Calculated properties

monoclinic GeSnO$_4$ (space group P2$_1$/m) / DFT-PBE / harmonic mean of the directional hole effective masses 2.165 m0
WSTe, two-dimensional structure, double layer, interlayer rotation 180°, S at the W top site / PBE+D3(BJ) / adhesion energy between the two layers 0.596 J m-2
tetragonal intermetallic FeW (space group P4/nmm), periodic 2/2 multilayer / RPBE (remark: not the ground state; doubtful: it includes the strain energy of another functional's geometry) / formation energy per atom 0.16 eV per atom
MoSTe, sheet, two layers, parallel, S over Mo / DFT (LDA) (remark: doubtful) / E$_{vac}$ − E$_{CBM}$ 3.57 eV
TiSe$_2$ (titanium selenide), two-dimensional structure, bilayer, one layer rotated by 180°, Se directly above Se / DFT-PBE / ionisation energy 5.95 eV
rhombohedral LiBiTiSnO$_6$ (space group R3), periodic 1/1 multilayer / DFT-PBEsol / mean atomic volume 11.9 Å³/atom
rhombohedral TiCrCoNiSb$_2$ (space group R3m), periodic 2/2 multilayer / DFT-PBEsol / formation energy per atom -0.32 eV per atom
monoclinic Pb$_4$S$_2$SeTe (space group Pm) / DFT-PBEsol / mean interatomic distance between lead and its 2 nearest neighbouring atoms 2.943 Å
tetragonal Sr$_2$ZrTiO$_6$ (strontium zirconium titanium oxide) (space group P4/mmm), periodic 2/2 multilayer / DFT-PBEsol / calculated density 5.240 g/cm³ / average nearest-neighbor distance 2.144 Å / lattice constant a 4.032 Å / c-axis length 16.00 Å / mean interatomic distance between titanium and its 6 nearest neighbouring atoms 1.980 Å / mean interatomic distance between zirconium and its 6 nearest neighbouring atoms 2.041 Å
trigonal WMoSe$_2$S$_2$ (space group P3m1), periodic 4/4 multilayer / rVV10 / formation energy per atom -0.72 eV per atom
monoclinic intermetallic Co$_2$PdPtNi$_4$ (space group P2/m), periodic 1/1 multilayer / EAM (force field) / bulk modulus B$_0$ 184 GPa
rhombohedral NaLiTa$_2$O$_6$ (sodium lithium tantalum oxide) (space group R3) / DFT-PBE (remark: doubtful) / electron effective mass m* 0.91 m0
orthorhombic intermetallic Hf$_2$PtGa (space group Pmmm) / MACE-MPA-0 (machine-learned potential) / formation energy per atom -0.68 eV per atom
ZrSSe, sheet / PBE+D3(BJ) / lattice constant a 3.695 Å / average nearest-neighbor distance 2.600 Å / vertical height h between the lowest and highest atoms 3.049 Å
Bi$_2$SeTe$_2$, two-dimensional structure, bilayer, one layer rotated by 180°, Te directly above Te / hybrid DFT (HSE06) / calculated min. direct gap 1.292 eV
monoclinic TaVNb$_2$C$_2$N$_2$ (space group Pm), periodic 1/1 multilayer / DFT-PBEsol / calculated density 9.357 g/cm³ / average nearest-neighbor distance 2.176 Å / lattice constant a 5.063 Å / lattice parameter b 2.805 Å / c-axis length 5.870 Å / ∠(a, c) of the conventional cell 90.03 °